{"compound": "β-gallium(III) oxide", "space_group": "C2/m", "system": "Al–Be complex (Al_Ga–Be_Ga), charge -1, on the Ga site with 6 O at 1.94 to 2.07 Å and the Ga site with 4 O at 1.84 to 1.87 Å, atom: Be with 4 O at 1.64 to 1.84 Å, part of the defect", "method": "HSE06 ΔSCF on r²SCAN geometries", "remark": "such values missed their lab check, which had only other elements", "Be 1s BE shift referenced to the beryllium-on-gallium defect with charge -1 [eV]": 0.03}